WC run on ordered InSb0.5As0.5 (space group P-4m2, no. 115) (remark: doubtful: it includes the strain energy of another functional's geometry) finished: energy of mixing from InAs and InSb in the F-43m structure = 21.21 meV/atom